wurtzite ZnO, Li-Li pair (LiZn–LiZn), charge -1, spin 1/2, about C1 symmetry, nucleus: Zn with 4 O at 1.93 to 1.99 Å, 3.55 Å from the atom with the most spin; HSE06; CQ(⁶⁷Zn) -9.22 MHz; quadrupolar asymmetry parameter ηQ 0.09; net spin within the atom's Voronoi cell -0.001 electrons; net p-electron spin within the atom's projector augmented-wave sphere -0.001 electrons
β-Si3N4(0001) surface terminated with 6.0 NH2 and 6.0 NH per nm², band of the bend of NH bonded to two Si (the lower in wavenumber of 2 such; one mode per cell) at the reacting site before the step N-H* + Hf(NMe2)4 → N-Hf(NMe2)3* + HNMe2, 1.5 nm² surface cell; rev-vdW-DF2 (remark: not checked against measurements); out-of-plane IR intensity per cell 0.1 km/mol
SiH2I on Co/Si-terminated CoSi(100) with 4.3 preadsorbed PF3 per nm², supercell area of 1.17 nm²; rev-vdW-DF2; shortest interfacial Si–Co bond, adsorbate Si to surface Co 2.27 angstrom; longest Si–H bond in the adsorbed species 1.51 angstrom; Si–I bond length in the adsorbate 2.49 angstrom
vacuum-separated Hf0.5Zr0.5O2 (-111) slab containing 6 cation layers and constructed from the monoclinic structure (space group P21/c), Hf and Zr in alternate planes, bare, doped with 1 Ce for Hf per 44 Å² cell, dopants in the outermost cation layer; LDA on r2SCAN+rVV10 geometries (remark: the same calculation in r2SCAN+rVV10 missed its lab check); Ce segregation energy relative to the film center, negative when favorable -1.009 eV per Ce
the reaction Ru(PhEt)(chd)* → Ru(PhEt)* + chd* on Ru(10-11), PhEt: ethylbenzene, chd: 1,3-cyclohexadiene; harmonic transition-state theory on r2SCAN+rVV10//rev-vdW-DF2 (remark: the same calculation in rev-vdW-DF2 missed its lab check on barriers; an adsorbed state has a lower form, perhaps behind a barrier; only an estimate, as no saddle converged); 200 °C forward rate constant, log10(k/s⁻¹) -8.2; 300 °C forward rate constant, log10(k/s⁻¹) -4.3; 400 °C forward rate constant, log10(k/s⁻¹) -1.6
Rh(CH2CHCH2)(CO)2 on Al/Rh-terminated RhAl(110) with 4.0 preadsorbed Al(CH3) per nm², supercell area of 1.01 nm²; rev-vdW-DF2 (remark: an adsorbed state may be short-lived); shortest interfacial Rh–Al bond, adsorbate Rh to surface Al 2.56 angstrom; shortest Rh(adsorbate)–Rh(surface) bond length 2.79 angstrom; shortest interfacial C–Rh bond, adsorbate C to surface Rh 1.95 angstrom; longest Rh–C bond in the adsorbed species 2.19 angstrom; d_C–C of the adsorbed species 1.41 angstrom; C–O bond length in the adsorbate 1.19 angstrom
ordered Hf0.5Zr0.5O2 in No. 7, Al-W pair (AlHf–WHf), ordered phase of the alloy, minimum-energy defect configuration at each q; DD-r2SCAN (remark: not checked against measurements); acceptor ionization energy (0/-1) 4.14 eV; linear pressure coefficient of ε(0/-1) − E_VBM 13 meV/GPa; pressure dependence of the (0/-1) level depth below EC, d(EC − ET)/dP 0 meV/GPa
pristine tungsten (110) substrate, surface W atom (bonded to H and 10 W, and to Al of the adsorbate; level with the adsorbate-free surface's top heavy atom) beside the adsorbed product of the step AlHMe2 → AlMe2* + H*, areal coverage of 0.88 per square nanometer; PBEsol ΔSCF on r2SCAN+rVV10 geometries (remark: its lab check passed, but had no case like this; the product may have lower forms); W 4f7/2 core-level binding energy (CLBE, Fermi-level reference, aligned to one measured peak) 31.25 eV; W 4f7/2 chemical shift referenced to the substrate's own W 4f7/2 line -0.15 eV
bare monoclinic HfO2(001), C atom (bonded to 3 H and Si; one of 3 alike) of intact adsorbed SiHMe3, coverage 0.95 per nm²; PBEsol ΔSCF on r2SCAN+rVV10 geometries (remark: its lab check passed, but had no case like this; the surface is metastable, as it has a lower form; at best metastable, as a reacted form is lower); C 1s core ionization energy (relative to the vacuum level of the surface with no adsorbate, calibrated using one experimental peak) 289.92 eV
a-SiOCN containing 11 at.% H (Si40O40N18C10H14 cell), reaction Si-O + H2S → Si-SH + H-O of one molecule with one Si-O bond, at the saddle point for breaking one 1.63 Å bond between the attacked Si (bonded to 4 O) and the leaving O (bonded to 2 Si, bond angle 144°), selected for its low transition state; r2SCAN+rVV10 (remark: the glass is a bond-switching model); Bader charge on the attacked Si atom 3.17 e; net atomic charge of the leaving O from Bader analysis -1.52 e; Bader charge on the S atom of the molecule -0.50 e; transferred-H Bader charge 0.52 e
shorted TiC/PbZr0.5Ti0.5O3/TiC ferroelectric capacitor (tetragonal P4mm film, all layers (001)-oriented), 17 cation planes thick, ending in PbO, ordered alloy, rock-salt TiC strained to fit the film, abrupt single-domain model; TASK on r2SCAN+rVV10 geometries (remark: the same calculation in r2SCAN+rVV10 missed its lab check; the electrode is strained by up to 7.7%; a band edge is near the Fermi level in r2SCAN+rVV10, so carriers may spill into the film; includes any change in the interface's bonding); switching-induced shift of the electron injection barrier (P away from minus toward the electrode) 1.72 eV
amorphous gallium-zinc oxide (2:1 Ga:Zn), Ga atom (bonded to 4 O; 2.90 Å from the defect) at interstitial H (charge +1; as a hydroxyl; nearest metals Ga at 2.4 Å, Ga at 2.4 Å, Ga at 2.6 Å, Ga at 2.9 Å and Ga at 2.9 Å); HSE06 on r2SCAN geometries (remark: such values missed their lab check; a learned potential made the glass; includes a lasting rearrangement of the glass); ⁷¹Ga quadrupolar coupling constant C_Q 20.8 MHz
N_O defect near the Al2O3-on-Al0.25Ga0.75N(0001) interface, Ga-face (0001) Al0.25Ga0.75N/a-Al2O3 interface 1, site 4.7 Å into the Al2O3, bonded to 3 Al; HSE06 (remark: one site in one model; a metastable level; includes a wider rearrangement of the stack; this method missed its lab check; includes rebonding); 1D configuration coordinate offset ΔQ, charge states +1/0 14.9 amu^½ Å
bond scission in RuCl4* yielding RuCl3* + Cl* on Al-terminated RuAl(100) after adsorption of an additional 14.9 Al atoms nm⁻², supercell area of 1.07 nm²; optB88-vdW//rev-vdW-DF2 (remark: the same calculation in rev-vdW-DF2 missed its lab check on clean surfaces' barriers; an adsorbed state may be short-lived; the saddle has no imaginary mode on a rigid slab; the layer is metastable; the saddle is mainly another motion than the bond's breaking); Ea from the adsorbed reactant 0.08 eV
Si2CN4 in Aea2, Er on C's site; HSE06 (remark: this charge state isn't settled); dNN(Er–N) at q = -3 2.06 angstrom; Er displacement from the ideal lattice site, charge state -3 1.80 angstrom; dNN(Er–N) at q = -4 2.06 angstrom; Er displacement from the ideal lattice site, charge state -4 1.86 angstrom
transition state of the gas-phase silylation Cu(P(CH3)3)(acac) + Si2H6 → Cu(P(CH3)3)(SiH3) + SiH3OC(CH3)(CHC(CH3)(O)), singlet path; acac: acetylacetonate; ωB97X-D3(BJ); magnitude of ν_imag 172 cm-1; Cu–Si bond length (additional bond between the reactants) 2.52 angstrom; Mayer bond index of the additional Cu–Si bond joining the two reactants 0.33; net Hirshfeld charge on the first reactant moiety 0.35 e
solid Ru(C5Me5)(CO)2Cl, molecular crystal, P-1, Z = 2 (primitive cell), ordered model of the disordered structure; rev-vdW-DF2 (remark: this method missed its lab check on differences between like compounds; melting and decomposition are ignored; this method overstates metal-organics' vapor pressures, on average over tenfold; this functional's sublimation energies depend on the pseudopotentials); decadic logarithm of the saturation pressure p_sat in Pa at 25 °C -3.1; decadic logarithm of the saturation pressure p_sat in Pa at 75 °C -0.3; decadic logarithm of the saturation pressure p_sat in Pa at 125 °C 1.8; decadic logarithm of the saturation pressure p_sat in Pa at 175 °C 3.4; temperature giving 1 Torr saturation vapor pressure over the solid 407 K
4H-SiC, C-P pair (CSi–PSi), both defects at cubic (k) sites of the Si sublattice, net magnetic moment 0 μB when the charge is +1 and 1 μB when it is 0; r2SCAN (remark: one charge is never the lowest (negative U)); mass-weighted lattice relaxation ΔQ between the +1 and 0 charge states 2.68 amu^½ Å; maximum ionic displacement between the +1 and 0 charge states 0.49 angstrom
Ta2C in No. 164, diffusion of interstitial O, along the fastest axis, which lies in the (001) plane, O2 pressure of 1 bar, dilute-solution approximation, ignoring compound phases; RPBE + harmonic transition-state theory on rescaled r2SCAN geometries and vibrations (remark: not checked against measurements; one saddle of the network is mostly a move of host atoms, with an assumed prefactor; beyond the dilute limit, so only a formal value); common logarithm of the permeability coefficient in atoms per metre per second at 100 °C 18.0; common logarithm of the permeability coefficient in atoms per metre per second at 400 °C 17.8; common logarithm of the permeability coefficient in atoms per metre per second at 800 °C 17.7
RuTi in Pm-3m, Ag on Ti's site, rich limits set by the pure elements or spontaneous vacancies, ignoring other compounds; RPBE on r2SCAN geometries (remark: not checked against measurements; may not be converged with the cell's size); heat of solution of bulk silver at the Ru-rich limit 1.05 eV; heat of solution of bulk silver at the Ti-rich limit 2.53 eV
cubic BP, N interstitial (N_i), in the q = +1 charge state; HSE06 (partly with r2SCAN force constants) + T-matrix (remark: not checked against measurements; from a small supercell, whose images affect the defect strongly); lowest-lying phonon scattering resonance frequency, phase-shift derived, sharp or broad 6.1 THz
hydroxylated α-cristobalite SiO2(101) (single silanols, 4.9 OH/nm²), reaction O-AlEt2* + N2H4 → O-AlEt(NHNH2)* + C2H6 (co-reactant's ligand exchange; following O-H* + AlEt3 → O-AlEt2* + C2H6; the grafted Al is bonded to one O and one OH of the surface), cell area 1.63 nm²; HSE06-D3(BJ)//r2SCAN+rVV10; lowest unoccupied eigenvalue of the final-state slab (E_vac = 0, any gas-phase product removed) -1.02 eV
the reaction Hf(CH3)2Cp2* → Hf(CH2)(CH3)Cp2* + H* on Hf/N-terminated HfN(100); r2SCAN+rVV10//rev-vdW-DF2 (remark: the same calculation in rev-vdW-DF2 missed its lab check; an adsorbed state has a lower form, perhaps behind a barrier; the barrier may be too low, as DFT didn't follow the whole path); Ea from the adsorbed reactant 1.05 eV
amorphous InGaZnO4, In atom (bonded to 5 O; 3.80 Å from the defect) at interstitial H (charge +1; as a hydroxyl; nearest metals Ga at 2.5 Å, Ga at 2.5 Å, In at 2.8 Å, In at 2.8 Å and Ga at 3.2 Å); r2SCAN (remark: not checked against measurements; a learned potential made the glass; includes a lasting rearrangement of the glass; without the cell's charged background, about 0.2 eV higher per unit of positive charge; with the core hole its sign may differ); initial-state In 1s binding energy relative to the average for indium in the defect-free film -0.03 eV; initial-state In 1s core-level binding energy shift relative to the same atom in the defect-free structure -0.17 eV